Computed values

RPBE//rev-vdW-DF2 run on CCHO on the (321) surface of molybdenum (remark: the same calculation in rev-vdW-DF2 missed its lab check) finished: formation energy (against CH4(g), H2O(g) and H2(g)) = 1.87 eV
r2SCAN run on TiN (Fm-3m), substitutional W on the Ti site at the maximum of the generalized stacking fault energy (GSFE) curve for 1/2[1-10] slip on the (110) plane (remark: not checked against measurements) finished: segregation energy (on the site nearest the fault plane, negative if bound) = -0.462 eV
harmonic transition-state theory on r2SCAN+rVV10//rev-vdW-DF2 run on reaction Ru(acac)2(CO)2* → Ru(acac)2(CO)* + CO* on Ru(0001) precovered with 5.0 H per nm², 1.59 nm² cell, acac: acetylacetonate (remark: the same calculation in rev-vdW-DF2 missed its lab check on clean surfaces' barriers; the search may have missed a lower arrangement of the layer; any barrier to entering the layer is left out; may be too fast, as any rise to the separated fragments isn't counted) finished: log10 of the reaction probability per collision from the gas (300 °C, if the layer doesn't block it) = 0.0
HSE06 ΔSCF run on non-crystalline Al2O3 on the (-201) plane of beta-phase Ga2O3, Al atom (bonded to 4 O at 1.74 to 1.79 Å; 3.5 Å from the defect's centre; 3.7 Å into the amorphous Al2O3 from the interface) at an O vacancy (charge +2; 5.4 Å into the amorphous Al2O3 from the interface) in a stack (remark: atoms' shifts narrowly missed their lab check; one small model of the interface; the glass has partly ordered; includes a wider rearrangement of the stack; atoms move off their sites; the frozen core made Al's shifts 12% off in test molecules) finished: core-level Al 2p binding-energy shift (relative to the same atom without the defect) = 0.40 eV